Formula, Space group, Case, Method, Remark, Result
InAlS2, I-42d, -, PET-OMAD-S (machine-learned potential), doubtful: it includes the strain energy of another functional's geometry, energy relative to the I4/mcm phase 112.7 meV atom⁻¹
AgBC₄PN₃, R3m, "+2.4% uniaxial deformation along [112̄0], cell otherwise fixed", HSE06+BSE, -, binding energy of the first direct exciton 2.945 eV; spectral position of the lowest-energy bright exciton 3.601 eV